Relaxed structures from a DFT study of an O vacancy near the interface of SiO2 on Ge(001)

They can include metastable forms and reference structures, such as a clean host or a free molecule. Learned potentials proposed many of the starting structures, and made any amorphous part.

A periodic cell (Ge192H8O141Si60, charge +1, net moment 1 μB), relaxed in HSE06:
401
Lattice="11.3532 11.3532 0 -11.3532 11.3532 0 -0.0758 -0.4005 28.642" pbc="T T T"
O -0.008 17.047 0.35
O -0.025 5.693 0.374
O -5.697 11.227 0.356
O 5.635 11.215 0.368
Ge -1.518 10.115 0.648
Ge 9.848 10.109 0.631
Ge -4.415 6.856 0.809
Ge -4.407 18.219 0.796
Ge -1.073 4.371 0.894
Ge -1.066 15.728 0.859
Ge 3.653 3.684 1.046
Ge 4.514 10.041 1.048
Ge -6.828 10.055 1.033
Ge 6.689 12.462 1.04
Ge 3.661 15.033 1.04
Ge 1.14 6.781 1.132
Ge -4.649 12.472 1.051
Ge -9.353 13.195 1.097
Ge 2.004 13.193 1.093
Ge 1.15 18.137 1.118
Ge -2.905 16.818 2.148
Ge -0.171 19.923 2.144
Ge -2.917 5.457 2.166
Ge -0.18 8.568 2.153
Ge 0.06 2.728 2.305
Ge -5.7 8.335 2.313
Ge 5.662 8.331 2.316
Ge -2.91 11.27 2.282
Ge 8.449 11.269 2.26
Ge 0.058 14.084 2.287
Ge 2.723 5.464 2.421
Ge -8.496 11.286 2.361
Ge 2.851 11.284 2.365
Ge -5.889 14.081 2.371
Ge 5.463 14.073 2.372
Ge 2.724 16.815 2.412
Ge -1.544 7.023 3.581
Ge 1.325 9.838 3.642
Ge -1.534 18.377 3.573
Ge 1.332 21.189 3.638
Ge 4.194 6.941 3.709
Ge -4.258 9.767 3.719
Ge 7.104 9.772 3.711
Ge -1.455 12.684 3.657
Ge 9.892 12.676 3.657
Ge -4.322 15.47 3.652
Ge 7.023 15.461 3.663
Ge 4.189 18.294 3.708
Ge 1.327 4.119 3.876
Ge -7.135 12.622 3.876
Ge 4.215 12.618 3.877
Ge 1.324 15.473 3.866
Ge -0.135 5.621 5.107
Ge -2.877 8.358 5.144
Ge 2.741 8.393 5.076
Ge -0.058 11.247 5.103
Ge 11.296 11.244 5.099
Ge -2.9 14.071 5.094
Ge 8.454 14.065 5.098
Ge -5.717 16.89 5.114
Ge 5.631 16.89 5.116
Ge -0.133 16.975 5.104
Ge -2.873 19.712 5.136
Ge 2.741 19.747 5.079
Ge -5.687 11.177 5.175
Ge 5.669 11.175 5.171
Ge -8.58 14.047 5.239
Ge 2.769 14.048 5.234
Ge -1.519 4.17 6.524
Ge -4.323 6.956 6.545
Ge 1.331 6.989 6.533
Ge 7.034 6.959 6.54
Ge -7.18 9.78 6.532
Ge -1.46 9.804 6.532
Ge 4.175 9.779 6.529
Ge -1.518 15.525 6.522
Ge 1.33 18.342 6.535
Ge -1.458 21.155 6.531
Ge 1.33 1.276 6.584
Ge -4.283 12.636 6.552
Ge 1.332 12.631 6.585
Ge 7.069 12.632 6.553
Ge -7.131 15.487 6.572
Ge 4.217 15.487 6.573
Ge -0.088 2.743 7.941
Ge -5.759 8.365 7.945
Ge 5.595 8.365 7.942
Ge -0.088 14.096 7.939
Ge -2.921 5.547 7.984
Ge 2.768 5.558 7.95
Ge -0.061 8.399 7.987
Ge -8.593 11.202 7.97
Ge -2.882 11.212 7.963
Ge 2.764 11.202 7.967
Ge 8.471 11.208 7.964
Ge 5.633 14.05 7.977
Ge -5.721 14.051 7.978
Ge -2.919 16.905 7.982
Ge 2.766 16.91 7.953
Ge -0.062 19.752 7.989
Ge 1.354 4.128 9.375
Ge -1.494 6.966 9.398
Ge 4.19 6.962 9.375
Ge -4.343 9.794 9.353
Ge 1.351 9.814 9.412
Ge 7.008 9.79 9.355
Ge -7.165 12.622 9.377
Ge 4.193 12.618 9.376
Ge -1.478 12.662 9.354
Ge 9.871 12.664 9.354
Ge -4.316 15.476 9.402
Ge 1.35 15.48 9.375
Ge 7.035 15.475 9.406
Ge -1.497 18.323 9.402
Ge 4.188 18.316 9.377
Ge 1.347 21.169 9.416
Ge -0.083 -0.076 10.799
Ge 2.765 2.685 10.8
Ge -0.059 5.541 10.808
Ge 5.601 5.539 10.8
Ge -8.566 8.388 10.794
Ge -2.938 8.396 10.797
Ge 2.79 8.389 10.793
Ge 8.412 8.399 10.807
Ge -5.754 11.196 10.799
Ge 5.599 11.19 10.804
Ge -0.078 11.27 10.798
Ge -2.893 14.038 10.795
Ge 2.768 14.035 10.792
Ge 8.456 14.036 10.801
Ge -0.061 16.896 10.808
Ge 5.598 16.893 10.804
Ge -1.462 4.077 12.215
Ge 4.207 4.089 12.202
Ge -4.36 6.982 12.229
Ge 1.377 6.984 12.19
Ge 6.99 6.974 12.235
Ge -7.174 9.796 12.248
Ge -1.541 9.872 12.18
Ge 9.801 9.891 12.183
Ge -4.312 12.603 12.191
Ge 7.036 12.6 12.198
Ge -1.465 15.431 12.213
Ge 4.197 15.441 12.201
Ge 1.371 18.338 12.191
Ge 1.341 1.294 12.264
Ge 4.18 9.789 12.257
Ge 1.355 12.638 12.255
Ge -0.068 8.484 13.508
Ge -0.072 19.853 13.494
Ge -2.92 5.505 13.554
Ge 2.794 5.525 13.578
Ge -5.707 14.001 13.61
Ge 5.625 13.991 13.606
Ge -2.919 16.855 13.565
Ge 2.785 16.875 13.581
Ge -0.082 2.679 13.727
Ge -5.789 8.379 13.7
Ge 5.567 8.371 13.71
Ge -8.616 11.193 13.683
Ge -2.962 11.217 13.7
Ge 2.738 11.187 13.694
Ge 8.387 11.231 13.722
Ge -0.065 14.033 13.701
Ge -1.433 6.965 14.812
Ge -1.446 18.345 14.798
Ge -4.297 4.068 14.985
Ge -7.179 12.634 15.039
Ge -4.284 15.42 15.018
Ge 1.333 4.212 15.053
Ge 4.125 6.934 15.097
Ge 1.328 9.749 15.126
Ge -1.504 12.606 15.133
Ge 4.168 12.624 15.059
Ge 1.319 15.561 15.06
Ge 4.122 18.298 15.085
Ge 1.318 21.12 15.11
Ge -4.387 9.778 15.154
Ge 6.96 9.778 15.162
Ge 9.822 12.628 15.184
Ge 0.38 6.162 16.206
Ge 0.371 17.541 16.174
Ge 3.036 3.012 16.308
Ge -2.665 8.429 16.269
Ge 3.011 14.352 16.321
Ge 5.448 16.643 16.326
Ge 2.225 19.211 16.323
Ge -2.66 19.807 16.282
Ge -2.597 3.083 16.432
Ge 5.46 5.294 16.359
Ge 2.233 7.843 16.35
Ge -2.544 14.392 16.404
Ge -0.377 10.893 16.524
Ge 10.991 10.911 16.531
Ge -5.843 11.241 16.535
H -1.507 4.149 16.578
Ge 5.526 11.246 16.553
H -1.468 15.47 16.574
O 4.239 4.152 16.941
O -1.449 9.541 16.869
O 4.196 15.535 16.886
O -1.436 20.914 16.864
O 6.659 12.321 17.381
O -4.783 12.297 17.48
O -3.097 7.569 17.745
O -0.473 17.448 17.743
O 2.406 2.333 17.828
O -4.977 5.669 17.8
O -0.436 5.986 17.782
H 2.532 8.165 17.814
O -6.828 10.401 17.781
O -4.962 17.075 17.814
O -3.098 18.971 17.766
H 2.507 19.513 17.793
O 4.58 10.485 17.871
O 2.395 13.702 17.862
O -3.07 2.799 18.122
O -5.624 8.12 18.084
O 5.713 8.172 18.102
O -2.907 13.961 18.094
O -0.079 0.001 18.231
O -0.181 11.345 18.253
Si -4.447 7.054 18.438
Si 6.898 7.117 18.453
Si -4.243 13.263 18.65
Si 7.013 13.293 18.623
O 1.448 4.591 18.789
O 1.17 15.826 18.798
Si -6.269 9.355 18.88
Si 5.168 9.428 18.953
O 5.765 14.228 19.011
Si 2.254 3.244 19.145
O -5.302 14.37 19.099
Si 0.239 5.58 19.184
Si 2.177 14.631 19.159
Si 0.121 16.985 19.16
O -2.485 10.37 19.364
O 8.959 10.571 19.382
Si -0.894 10.683 19.537
Si 10.559 10.746 19.555
O 3.518 15.345 19.673
O 3.651 3.692 19.782
O -5.104 10.037 19.763
O 6.395 10.051 19.771
O 0.843 6.907 19.889
O -7.368 8.79 19.899
O 0.836 18.239 19.894
O -0.251 20.621 19.903
O -4.161 6.998 20.048
O 4.077 8.876 19.993
O -0.269 9.276 19.976
O -3.963 12.401 20.004
O 7.334 12.484 19.976
O -0.829 4.856 20.135
O 7.175 7.081 20.068
O -1.05 16.4 20.091
Si -3.793 10.82 20.155
Si 7.646 10.929 20.237
Si 5.005 15.025 20.165
Si -6.182 15.065 20.229
O 1.522 2.431 20.333
O 1.603 13.738 20.39
O 5.664 16.426 20.533
O -5.812 16.595 20.497
O -0.49 0.369 20.807
Si 0.539 8.187 20.813
O -0.777 11.703 20.807
Si 0.508 19.546 20.79
O -1.883 14.101 21.117
Si -4.439 5.835 21.152
Si -4.548 17.307 21.173
O -1.749 2.638 21.264
Si -1.693 4.249 21.344
O -3.175 4.853 21.265
Si -7.956 8.352 21.331
O 1.895 8.887 21.344
Si -1.843 15.717 21.294
O -3.348 16.242 21.294
Si 3.432 8.394 21.383
O 1.872 20.217 21.358
O 3.389 6.771 21.519
O 3.36 18.089 21.506
O 4.928 14.219 21.567
O -6.025 14.356 21.685
O -3.609 10.504 21.776
O 7.877 10.673 21.805
Si -1.067 12.911 21.809
Si -0.868 1.45 21.936
Si 1.652 2.889 21.882
O 1.724 4.533 21.875
Si 1.54 14.238 21.931
O 1.617 15.88 21.866
O -0.248 7.664 22.137
O -0.301 19.036 22.104
Si 2.712 5.673 22.509
O -7.086 9.077 22.501
O 0.228 13.508 22.537
Si 2.627 17.018 22.49
O 0.429 2.144 22.612
O -4.835 6.364 22.644
O 4.219 9.073 22.619
O -8.372 13.742 22.641
O 6.428 6.449 22.676
O -1.096 15.987 22.704
O -0.984 4.623 22.755
O 2.745 13.764 22.879
Si -7.03 14.6 22.93
Si 4.15 14.57 22.942
O -2.006 12.244 23.04
Si -3.051 11.089 23.101
O 9.687 12.046 23.123
O 3.912 4.802 23.173
Si 8.196 11.444 23.186
O 3.815 16.146 23.167
O 7.184 12.684 23.406
O 1.809 6.556 23.525
O 1.734 17.92 23.492
Si 0.415 7.387 23.599
O 4.882 11.495 23.551
Si 0.336 18.752 23.571
O -6.415 11.455 23.652
Si -7.003 9.946 23.856
Si 4.37 10.015 23.925
O -2.974 5.387 24.15
O 5.056 14.059 24.148
O -3.069 16.723 24.126
Si -1.394 5.154 24.216
Si -4.256 6.328 24.161
O 0.647 8.845 24.245
Si 5.801 12.634 24.23
O -6.318 14.021 24.243
Si -1.486 16.517 24.176
Si -4.327 17.706 24.191
O 0.582 20.178 24.269
O -3.495 10.431 24.43
O 7.968 10.389 24.383
O -0.706 17.897 24.448
O -0.622 6.545 24.493
O -3.794 7.85 24.489
O -8.469 10.117 24.481
O 7.527 7.824 24.585
O 2.918 10.203 24.592
O -5.919 9.294 24.894
O 5.495 9.409 24.925
Si -6.531 12.548 24.891
Si 7.095 9.268 25.148
Si -4.342 9.188 25.174
Si -9.722 9.49 25.281
Si 1.656 9.515 25.304
O -1.112 4.128 25.43
O -5.179 5.779 25.388
O -1.163 15.471 25.365
O -5.246 17.093 25.398
O 6.093 12.376 25.803
O -5.273 12.32 25.901
O -3.058 13.77 26.042
O 8.305 13.797 26.072
O 2.235 8.338 26.243
O -10.496 10.605 26.164
O 0.807 10.588 26.178
O 2.247 19.692 26.229
Si -2.141 3.68 26.601
H -1.744 7.939 26.612
Si -2.158 15.026 26.566
H -1.711 19.291 26.618
O -3.889 9.261 26.713
O 7.513 9.318 26.716
Si -4.797 4.996 26.783
Si -4.461 13.412 26.782
Si 6.875 13.426 26.756
O -5.344 14.787 26.832
O 6.018 14.819 26.806
Si -4.826 16.33 26.787
O -3.171 4.915 26.93
O -3.197 16.246 26.905
Si -2.708 8.508 27.578
Si 8.655 8.515 27.554
Si 2.443 8.355 27.839
Si -10.527 10.869 27.769
Si 0.809 10.863 27.782
Si 2.46 19.717 27.825
O -1.404 14.595 27.913
O -1.414 3.23 27.957
O 5.946 5.728 28.101
O -5.399 5.758 28.083
O -9.682 12.21 28.065
O 1.659 12.203 28.064
H 3.924 3.637 28.248
O -7.393 8.813 28.193
O 3.943 8.786 28.22
O -4.102 12.866 28.242
O 7.179 12.855 28.215
H 3.941 14.986 28.245
O 2.041 6.916 28.402
O -9.875 9.522 28.443
O 2.072 18.28 28.403
O 1.464 9.518 28.454
O -0.622 11.013 28.508
O 10.747 11.009 28.494
O -3.307 18.76 28.536
O -3.3 7.415 28.577

A periodic cell (Ge192H8O141Si60), relaxed in HSE06:
401
Lattice="11.3532 11.3532 0 -11.3532 11.3532 0 -0.0758 -0.4005 28.642" pbc="T T T"
O -0.028 5.686 0.38
O -5.73 11.213 0.359
O 5.632 11.198 0.385
O -0.033 17.047 0.36
Ge -1.509 10.104 0.619
Ge 9.855 10.109 0.621
Ge -4.415 6.859 0.807
Ge -4.437 18.219 0.796
Ge -1.075 4.364 0.9
Ge -1.087 15.727 0.87
Ge 3.653 3.684 1.046
Ge -6.842 10.034 1.048
Ge 6.694 12.447 1.042
Ge -4.676 12.473 1.005
Ge 3.659 15.028 1.033
Ge 1.137 6.779 1.129
Ge 4.51 10.03 1.071
Ge -9.352 13.195 1.098
Ge 2 13.189 1.085
Ge 1.14 18.138 1.102
Ge -0.182 8.569 2.146
Ge -2.924 16.823 2.148
Ge -0.173 19.922 2.143
Ge -2.917 5.461 2.165
Ge -2.914 11.276 2.236
Ge 0.059 2.723 2.31
Ge -5.696 8.328 2.322
Ge 5.651 8.321 2.339
Ge 8.453 11.255 2.262
Ge 0.053 14.082 2.282
Ge 2.718 5.463 2.421
Ge -8.504 11.282 2.363
Ge 2.843 11.284 2.367
Ge -5.891 14.074 2.366
Ge 5.466 14.07 2.362
Ge 2.722 16.819 2.396
Ge -1.542 7.024 3.578
Ge 1.319 9.834 3.641
Ge -1.468 12.678 3.64
Ge -1.542 18.378 3.57
Ge 1.325 21.187 3.642
Ge 4.181 6.935 3.723
Ge -4.251 9.779 3.703
Ge 7.103 9.765 3.717
Ge 9.89 12.671 3.658
Ge -4.331 15.468 3.651
Ge 7.022 15.461 3.657
Ge 4.184 18.291 3.706
Ge 1.325 4.118 3.879
Ge -7.138 12.619 3.874
Ge 4.214 12.62 3.872
Ge 1.322 15.476 3.854
Ge -0.138 5.623 5.107
Ge -2.877 8.366 5.134
Ge 2.732 8.395 5.082
Ge -0.068 11.248 5.094
Ge 11.292 11.242 5.105
Ge -2.903 14.069 5.087
Ge 8.45 14.065 5.095
Ge -5.723 16.885 5.12
Ge 5.628 16.888 5.112
Ge -0.137 16.974 5.097
Ge -2.873 19.709 5.142
Ge 2.739 19.745 5.078
Ge -5.685 11.177 5.169
Ge 5.665 11.175 5.17
Ge -8.581 14.046 5.24
Ge 2.766 14.051 5.226
Ge -1.522 4.171 6.522
Ge -4.324 6.961 6.535
Ge 1.325 6.99 6.538
Ge 7.031 6.956 6.544
Ge -7.179 9.779 6.529
Ge -1.462 9.805 6.53
Ge 4.17 9.781 6.53
Ge -4.285 12.636 6.55
Ge -1.52 15.523 6.518
Ge 1.326 18.34 6.532
Ge -1.462 21.154 6.537
Ge 1.329 1.276 6.587
Ge 1.326 12.632 6.575
Ge 7.064 12.634 6.552
Ge -7.135 15.485 6.579
Ge 4.214 15.486 6.569
Ge -0.091 2.746 7.941
Ge -5.758 8.365 7.942
Ge 5.591 8.366 7.943
Ge -0.09 14.095 7.936
Ge 2.764 16.909 7.949
Ge -2.924 5.553 7.979
Ge 2.763 5.559 7.954
Ge -0.066 8.402 7.989
Ge -8.59 11.201 7.97
Ge -2.883 11.213 7.962
Ge 2.757 11.206 7.965
Ge 8.466 11.212 7.964
Ge -5.721 14.049 7.982
Ge 5.627 14.051 7.975
Ge -2.921 16.9 7.983
Ge -0.063 19.749 7.99
Ge 1.348 4.132 9.378
Ge -1.5 6.972 9.4
Ge 4.186 6.964 9.378
Ge -4.343 9.795 9.354
Ge 1.346 9.818 9.414
Ge 7.001 9.796 9.356
Ge -7.163 12.621 9.382
Ge 4.185 12.623 9.376
Ge -1.481 12.663 9.355
Ge 9.868 12.667 9.353
Ge -4.317 15.474 9.409
Ge 1.351 15.477 9.372
Ge 7.031 15.478 9.4
Ge -1.498 18.32 9.402
Ge 4.189 18.314 9.371
Ge 1.349 21.167 9.414
Ge -0.083 -0.076 10.794
Ge 2.763 2.687 10.798
Ge -0.064 5.548 10.811
Ge 5.596 5.541 10.804
Ge -8.563 8.386 10.789
Ge -2.939 8.402 10.804
Ge 2.785 8.393 10.796
Ge 8.41 8.403 10.798
Ge -5.749 11.195 10.804
Ge 5.591 11.199 10.805
Ge -0.082 11.275 10.803
Ge -2.895 14.034 10.802
Ge 2.763 14.036 10.8
Ge 8.451 14.041 10.797
Ge -0.058 16.89 10.806
Ge 5.596 16.893 10.802
Ge -1.471 4.083 12.212
Ge 4.2 4.089 12.206
Ge -4.363 6.981 12.229
Ge 1.371 6.991 12.198
Ge 6.987 6.987 12.228
Ge -7.173 9.792 12.244
Ge -1.545 9.883 12.19
Ge 9.802 9.888 12.176
Ge -4.31 12.599 12.206
Ge 7.031 12.608 12.198
Ge -1.46 15.426 12.214
Ge 4.198 15.443 12.204
Ge 1.377 18.333 12.185
Ge 1.34 1.295 12.258
Ge 4.167 9.802 12.258
Ge 1.345 12.643 12.269
Ge -0.067 8.501 13.518
Ge -2.914 16.865 13.543
Ge -0.068 19.846 13.48
Ge -2.921 5.512 13.561
Ge 2.785 5.525 13.584
Ge -5.719 13.995 13.613
Ge 5.627 13.999 13.616
Ge 2.788 16.876 13.588
Ge -0.087 2.682 13.713
Ge -5.789 8.377 13.701
Ge 5.561 8.388 13.701
Ge -8.615 11.19 13.672
Ge -2.957 11.221 13.729
Ge 2.723 11.188 13.712
Ge 8.386 11.231 13.711
Ge -0.075 14.029 13.726
Ge -1.434 6.98 14.811
Ge -1.435 18.339 14.788
Ge -4.296 4.077 14.999
Ge -7.183 12.611 15.045
Ge -4.279 15.432 14.982
Ge 1.318 4.205 15.055
Ge 4.119 6.955 15.083
Ge 4.163 12.629 15.062
Ge 1.32 15.564 15.066
Ge 4.125 18.299 15.091
Ge 1.322 21.111 15.092
Ge -4.388 9.764 15.161
Ge 1.303 9.765 15.163
Ge 6.959 9.787 15.156
Ge -1.508 12.61 15.186
Ge 9.827 12.623 15.167
Ge 0.372 6.165 16.206
Ge 0.375 17.543 16.185
Ge 3.017 2.989 16.298
Ge 5.468 5.314 16.31
Ge -2.667 8.426 16.291
Ge 3.011 14.356 16.331
Ge 5.454 16.656 16.349
Ge 2.229 19.217 16.329
Ge -2.658 19.803 16.257
Ge -2.581 3.078 16.421
Ge 2.229 7.846 16.355
Ge -2.561 14.434 16.4
Ge 10.995 10.9 16.505
Ge -5.829 11.231 16.54
H -1.473 15.503 16.547
H -1.486 4.141 16.553
Ge -0.389 10.902 16.613
Ge 5.533 11.26 16.554
O 4.217 4.179 16.804
O -1.484 9.561 16.904
O 4.201 15.538 16.888
O -1.447 20.917 16.851
O -4.724 12.333 17.369
O 6.641 12.361 17.379
O -3.086 18.933 17.722
O 2.428 2.346 17.847
O -4.988 5.69 17.824
O -0.48 6.015 17.761
O -3.078 7.54 17.751
H 2.544 8.153 17.817
O -6.772 10.427 17.83
O -4.984 17.064 17.794
O -0.465 17.443 17.751
H 2.519 19.541 17.792
O 4.603 10.478 17.867
O 2.393 13.698 17.864
O -3.026 2.783 18.115
O 5.746 8.166 18.093
O -2.99 14.09 18.086
O -0.047 -0.016 18.199
O -5.574 8.153 18.162
O -0.166 11.324 18.331
Si 6.917 7.092 18.434
Si -4.421 7.056 18.482
Si -4.318 13.322 18.582
Si 7.032 13.318 18.625
O 1.195 15.834 18.794
O 1.129 4.388 18.858
Si 5.2 9.42 18.945
O -5.484 14.377 18.903
Si -6.203 9.403 18.956
O 5.828 14.302 19.019
Si 2.244 3.275 19.153
Si 0.117 5.587 19.193
Si 2.181 14.625 19.169
Si 0.143 16.989 19.17
O 8.985 10.609 19.364
O 3.572 4.106 19.498
O -2.486 10.515 19.475
Si 10.588 10.752 19.532
Si -0.887 10.709 19.655
O 3.535 15.324 19.664
O 0.846 6.881 19.845
O 6.433 10.046 19.752
O -5.056 10.091 19.83
O -7.324 8.831 19.949
O 0.859 18.257 19.878
O -0.255 20.622 19.901
O 7.231 7.037 20.038
O 4.116 8.866 19.986
O -0.316 9.245 20.018
O -4.068 12.519 19.953
O 7.33 12.492 19.971
Si -6.312 15.143 20.035
O -4.088 6.955 20.08
O -1.011 16.412 20.117
O -1.031 5.043 20.168
Si 7.667 10.94 20.223
Si 5.025 15.067 20.167
Si -3.803 10.966 20.284
O 1.88 2.36 20.436
O 1.614 13.745 20.403
O 5.607 16.504 20.535
O -5.74 16.553 20.503
O -0.434 0.396 20.758
Si 0.544 8.154 20.799
Si 0.528 19.556 20.784
O -0.654 11.705 20.912
O -1.779 14.083 21.125
O -1.687 2.659 21.188
Si -4.462 5.829 21.195
Si -4.482 17.272 21.161
O 1.913 8.864 21.289
Si -1.782 15.684 21.316
O -3.294 16.204 21.312
O 1.881 20.247 21.34
Si -1.757 4.263 21.366
O -3.289 4.739 21.358
Si -7.943 8.383 21.365
Si 3.45 8.387 21.369
O -6.388 14.255 21.379
O 3.434 6.766 21.52
O 3.359 18.115 21.512
O 4.994 14.261 21.569
O 7.899 10.681 21.79
Si -0.828 1.472 21.886
O 1.808 4.504 21.896
O -3.643 10.795 21.87
Si -1.035 12.889 21.933
Si 1.568 14.243 21.948
O 1.656 15.889 21.869
Si 1.768 2.859 21.977
O -0.166 7.573 22.138
O -0.269 19.042 22.104
Si 2.796 5.654 22.521
Si 2.652 17.032 22.498
O 0.464 2.148 22.575
O 6.486 6.458 22.647
O -7.126 9.075 22.576
O 4.22 9.088 22.605
O 0.286 13.535 22.604
O -4.847 6.366 22.682
O -1.057 16.001 22.732
O -1.016 4.591 22.77
O -8.37 13.774 22.943
O 2.807 13.775 22.861
Si -6.967 14.579 22.855
Si 4.195 14.598 22.938
O 4.035 4.795 23.14
O 9.713 12.076 23.068
O -1.975 12.343 23.136
Si 8.229 11.464 23.162
O 3.848 16.168 23.174
Si -3.382 11.55 23.283
O 7.211 12.697 23.393
O -6.444 11.519 23.472
O 4.906 11.511 23.525
O 1.755 17.919 23.511
O 1.894 6.516 23.555
Si 0.489 7.34 23.604
Si 0.373 18.775 23.573
Si -6.969 10.043 23.867
Si 4.395 10.03 23.906
O -5.843 14.053 23.866
Si -5.328 12.529 24.1
O 5.096 14.075 24.147
O -3.039 16.741 24.144
Si -1.386 5.15 24.232
O -2.959 5.415 24.187
Si -4.265 6.33 24.2
O 0.725 8.804 24.23
Si 5.825 12.643 24.213
Si -1.454 16.546 24.193
Si -4.291 17.732 24.169
O 0.653 20.213 24.238
O -3.323 10.373 24.408
O 8.021 10.415 24.368
O -0.55 6.503 24.504
O 7.575 7.853 24.539
O -8.42 10.226 24.54
O -0.683 17.938 24.456
O -3.833 7.827 24.568
O 2.96 10.215 24.607
O 5.54 9.428 24.888
O -5.841 9.45 24.879
Si -4.251 9.268 25.138
Si 7.138 9.289 25.114
Si -9.677 9.54 25.27
Si 1.696 9.503 25.297
O -1.111 4.118 25.447
O -5.19 5.716 25.4
O -1.15 15.526 25.413
O -5.229 17.162 25.384
O -5.253 12.389 25.731
O 6.11 12.363 25.786
O -3.085 13.83 26.033
O 8.311 13.784 26.078
O 2.285 8.336 26.247
O -10.506 10.612 26.165
O 0.836 10.565 26.173
O 2.276 19.727 26.215
Si -2.139 3.668 26.613
H -1.748 7.895 26.618
Si -2.178 15.064 26.577
H -1.735 19.22 26.646
O -3.869 9.29 26.72
O 7.542 9.326 26.688
Si -4.521 13.45 26.705
Si -4.801 4.965 26.801
Si 6.885 13.399 26.758
O -5.387 14.837 26.763
O 6.022 14.784 26.848
Si -4.843 16.369 26.764
O -3.216 16.285 26.928
O -3.174 4.892 26.96
Si -2.716 8.501 27.555
Si 8.649 8.509 27.556
Si 2.46 8.343 27.842
Si -10.524 10.874 27.766
Si 0.828 10.85 27.771
Si 2.451 19.714 27.812
O -1.45 14.599 27.931
O -1.413 3.211 27.97
O -5.402 5.735 28.1
O 5.921 5.754 28.087
O -9.681 12.217 28.067
O 1.675 12.194 28.058
O -7.402 8.755 28.232
O 7.198 12.799 28.205
O -4.228 12.875 28.169
H 3.935 14.977 28.237
H 3.929 3.637 28.25
O 3.958 8.754 28.251
O 2.034 6.905 28.395
O -9.867 9.529 28.439
O 2.012 18.274 28.353
O 1.486 9.51 28.456
O -0.598 11.006 28.507
O 10.756 11.016 28.505
O -3.311 7.436 28.592
O -3.356 18.826 28.586
